Calculated properties

the aqueous conversion of [CeF2(OH)(H2O)2] (distorted trigonal bipyramidal, doublet) to [CeF2(OH)(H2O)3] (octahedral, doublet), balanced by liquid water | r2SCAN-D4/SMD//B3LYP-D4 with no outer waters (remark: not checked against measurements; Ce's f orbital was held fixed, which can move it by several kJ/mol) | standard Gibbs energy change at 25 °C: 3.4 kJ/mol
initially bare TiN(100), then modified (N replaced by 2 O: 8.4 per nm²), recoil ejection of O from the surface, outermost O atom with 2 O-Ti bonds to the surface, 11.01 eV recoil along the outward surface normal, 0.71 nm² cell, 0 K, single trajectory | r2SCAN molecular dynamics | gain in potential energy (at 57.23 fs): 9.29 eV
4H-SiC(0001), with one OH on each top Si atom, surface O atom (bonded to Si, and to Zr of the adsorbate; 0.1 Å above the adsorbate-free surface's top heavy atom) beside reacted Zr(NMe2)4 (turned into C8H26N4Zr (with H2 from the slab, on O)), coverage 1.02 per nm² | HSE06 ΔSCF on r2SCAN+rVV10 geometries (remark: its lab check passed, but had no case like this; an idealized termination; other products may be lower) | core-level O 1s binding energy (from the vacuum level of the adsorbate-free surface, calibrated to one measured line): 535.00 eV
3-monolayer-thick InSe film stacked AbbA/BccB/CaaC from bottom to top, sites labeled bottom to top, uppercase for anions, carriers induced equally by top and bottom gates, Fermi-Dirac occupations at 300 K, frozen geometry | rev-vdW-DF2 (remark: not checked against measurements) | share of the carriers on layer 1 from the bottom with 0.3×10¹³ holes per cm²: 0.26 | share of the carriers on layer 2 from the bottom with 0.3×10¹³ holes per cm²: 0.47 | share of the carriers on layer 3 from the bottom with 0.3×10¹³ holes per cm²: 0.27 | share of the carriers on layer 1 from the bottom with 0.3×10¹³ electrons per cm²: 0.30 | share of the carriers on layer 2 from the bottom with 0.3×10¹³ electrons per cm²: 0.36 | share of the carriers on layer 3 from the bottom with 0.3×10¹³ electrons per cm²: 0.34
gaseous Ba(OH)2 | PBE0-D3(BJ) | dipole moment: 4.15 D | HOMO energy: -6.75 eV | computed HOMO-LUMO gap: 5.75 eV | zero-point energy: 62.0 kJ/mol | standard entropy at 298 K: 311 J/(mol K) | harmonic wavenumber of the strongest infrared band: 384 cm-1
gas-phase ion-pair formation e⁻ + tBuNHNH2 → CH3C(CH2)(CH3)NHNH2⁺ (rearranged) + H⁻ + e⁻, parent molecule: tert-butylhydrazine | ωB97M-V//ωB97X-D3(BJ) (remark: not checked against measurements) | thermochemical threshold energy at 0 K: 8.19 eV
Mo_1 on monolayer MoSe2 | r2SCAN+rVV10 (remark: functionals disagree on its spin) | distance to the nearest Se atom (at its lowest site): 2.71 Å | height above the clean surface's outermost atom (at its lowest site): 1.92 Å | Bader charge (at its lowest site): 0.48 e | magnitude of its Hirshfeld spin moment (at its lowest site): 4.67 μB
N_O with added H near the a-Al2O3/a-InGaZn4O7 interface, a-InGaZn4O7 side of interface 1, d = 6.4 Å | HISS (remark: one site in one model; includes a wider rearrangement of the stack; its depth differs with its charge; the same calculation in HSE06 missed its lab check) | transition level above valence band of amorphous InGaZn4O7 (+4/+3): 1.26 eV | transition level above valence band of amorphous InGaZn4O7 (+3/0): 1.81 eV